Computed values

compound & space group & case & theory & result \\
\hline
Tl2SnCl6 & Fm-3m & on the lattice of K2SnCl6 & r2SCAN & mean distance to the closest neighbouring atom 2.688 angstrom; mean distance between the thallium site and the 12 closest atoms 3.544 angstrom \\
KScO2 & R-3m & +1.6% biaxial strain in the (0001) plane, other dimensions held & PBE & mean distance to the closest neighbouring atom 2.334 angstrom; shortest center-to-vertex distance in the K coordination polyhedron 2.761 angstrom; distance from K to its farthest first-shell neighbor 2.761 angstrom \\
Pb2Si3C2Ge3 & Imm2 & on the lattice of Sn2Si3C2Ge3 & PBE & mean distance to the closest neighbouring atom 2.182 angstrom; average first-shell bond length around the Pb site 2.602 angstrom \\
gallium telluride & - & 2D slab, lattice parameters set to GaSe values & PBEsol & mean distance to the closest neighbouring atom 2.496 angstrom; vertical height h between the lowest and highest atoms 5.248 angstrom; mean distance between the tellurium site and the 3 closest atoms 2.585 angstrom \\
ZrHfO4 & I-4m2 & on the lattice of ZrTiO4 & PBEsol & mean distance to the closest neighbouring atom 1.996 angstrom; mean distance between the hafnium site and the 6 closest atoms 2.016 angstrom \\
ordered Cu₃Sn₀.₅Si₀.₅ & Pmm2 & ε = +2.4% along [010], all other strain components zero & PBEsol & mean distance to the closest neighbouring atom 2.546 angstrom; shortest center-to-vertex distance in the Cu coordination polyhedron 2.509 angstrom; distance from Cu to its farthest first-shell neighbor 3.094 angstrom \\
GaAl₂ScO₆ & R3 & +1.12% shear deformation between [1-100] and [0001] & r2SCAN & mean distance to the closest neighbouring atom 1.897 angstrom; shortest center-to-vertex distance in the Al coordination polyhedron 1.856 angstrom; distance from Al to its farthest first-shell neighbor 1.991 angstrom \\
Cd₂Li & P6/mmm & lattice parameters set to LiAg₂ values & PBEsol & mean distance to the closest neighbouring atom 2.694 angstrom; mean distance between the cadmium site and the 11 closest atoms 2.865 angstrom \\
Cu4Cl3Br & P3m1 & +2.4% uniaxial strain along [1-100], other dimensions held & PBEsol & mean distance to the closest neighbouring atom 2.312 angstrom; shortest center-to-vertex distance in the Cu coordination polyhedron 2.264 angstrom; distance from Cu to its farthest first-shell neighbor 2.435 angstrom \\
Pt₃Co₃FeMn & P4mm & lattice parameters set to MnFeCo₃Ni₃ values & PBE & mean distance to the closest neighbouring atom 2.417 angstrom; mean distance between the platinum site and the 12 closest atoms 2.575 angstrom \\
Sn3SiC2 & P3m1 & on the lattice of Ge3SiC2 & r²SCAN+rVV10 & mean distance to the closest neighbouring atom 2.046 angstrom; average first-shell bond length around the Sn site 2.340 angstrom \\
Mg2GeZnO4 & Amm2 & on the lattice of Mg2CdZnO4 & PBE & mean distance to the closest neighbouring atom 2.011 angstrom; mean distance between the germanium site and the 4 closest atoms 2.185 angstrom \\
GeBiSbTe₄ & R3m & ε = +1.6% along [1-100], all other strain components zero & rev-vdW-DF2 & mean distance to the closest neighbouring atom 3.027 angstrom; shortest center-to-vertex distance in the Ge coordination polyhedron 2.909 angstrom; distance from Ge to its farthest first-shell neighbor 3.123 angstrom \\
CsInCl2 & Cmcm & +3% shear strain between [100] and [001] & PBE & mean distance to the closest neighbouring atom 3.171 angstrom; shortest center-to-vertex distance in the Cl coordination polyhedron 3.009 angstrom; distance from Cl to its farthest first-shell neighbor 3.565 angstrom \\
CsSb2Se4 & P-1 & +3% biaxial strain in the (001) plane, other dimensions held & PBEsol & mean distance to the closest neighbouring atom 2.727 angstrom; shortest center-to-vertex distance in the Cs coordination polyhedron 3.645 angstrom; distance from Cs to its farthest first-shell neighbor 4.427 angstrom \\
ordered In₀.₅Sc₀.₅N & P3m1 & lattice parameters set to InGaN₂ values & PBEsol & mean distance to the closest neighbouring atom 2.051 angstrom; mean distance between the scandium site and the 4 closest atoms 2.029 angstrom \\
Mn₂CuAgAs₂ & Pm & ε = +1.5% along [100], all other strain components zero & PBE & mean distance to the closest neighbouring atom 2.505 angstrom; shortest center-to-vertex distance in the As coordination polyhedron 2.417 angstrom; distance from As to its farthest first-shell neighbor 2.864 angstrom \\
ordered GaP₀.₆As₀.₄ & I-4m2 & lattice parameters set to In₅P₃As₂ values & PBE & mean distance to the closest neighbouring atom 2.614 angstrom; mean distance between the gallium site and the 4 closest atoms 2.620 angstrom \\
Cr₆YGe₆ & P6/mmm & ε = +1% along [0001], all other strain components zero & PBEsol & mean distance to the closest neighbouring atom 2.558 angstrom; shortest center-to-vertex distance in the Ge coordination polyhedron 2.533 angstrom; distance from Ge to its farthest first-shell neighbor 3.179 angstrom \\
AuPt₂Fe & P4/mmm & lattice parameters set to FePt₂Ni values & PBEsol & mean distance to the closest neighbouring atom 2.631 angstrom; mean distance between the gold site and the 12 closest atoms 2.652 angstrom \\
WHfO₂ & P-6 & lattice parameters set to TiWO₂ values & PBE & mean distance to the closest neighbouring atom 2.104 angstrom; average first-shell bond length around the Hf site 2.126 angstrom \\
LaSe & Fm-3m & on the lattice of LaS & PBEsol & mean distance to the closest neighbouring atom 2.904 angstrom; mean distance between the selenium site and the 6 closest atoms 2.904 angstrom \\
RuSi₂ & Fm-3m & lattice parameters set to NiSi₂ values & PBE & mean distance to the closest neighbouring atom 2.360 angstrom; mean distance between the ruthenium site and the 8 closest atoms 2.360 angstrom \\
SnInAgMg & F-43m & lattice parameters set to MgAgHgSn values & PBEsol & mean distance to the closest neighbouring atom 3.015 angstrom; mean distance between the indium site and the 8 closest atoms 3.015 angstrom \\